Computed values

In-on-Hf substitutional defect near the amorphous HfO2/amorphous In2O3 heterointerface, 0.4 Å deep in the a-HfO2 layer measured from interface 1, bonded to 6 O; HSE06 hybrid DFT (remark: one site in one model; shallow levels aren't counted); stable defect charge at EF − EV = 0, with EV that of a-In2O3: 1 e; equilibrium charge state at EF = EC in a-In2O3: -1 e